Calculated properties

N2O adsorbed on fluorinated bixbyite In2O3(111), with 3.4 bridging F per nm², coverage 0.56 per nm², intact by r²SCAN+rVV10 -> closest bonding distance of adsorbate O to surface In 2.54 Å, largest adsorption-induced change in N-O bond length 0.013 Å, largest change in N-N bond length on adsorption -0.007 Å